DFT results

| formula | space group | theory | result |
|---|---|---|---|
| cubic Li2AgSn | Fm-3m | PET-MAD-S 1.6 (machine-learned potential) | isotropic shear modulus μ (Hill approximation) 18.60 GPa; aggregate Young's modulus Y (VRH) 48.20 GPa; C11 44.70 GPa; C12 36.52 GPa; C44 44.31 GPa; VRH Poisson's ratio 0.295 |
| orthorhombic Ti3Mn3InBi | Amm2 | PET-OMat-S (machine-learned potential) | isotropic shear modulus μ (Hill approximation) 37.40 GPa; aggregate Young's modulus Y (VRH) 95.79 GPa; VRH Poisson's ratio 0.281; longitudinal acoustic velocity (polycrystalline average) 4.014 km/s; polycrystalline transverse sound velocity 2.217 km/s; elastic-constant Debye temperature TD 284.7 K |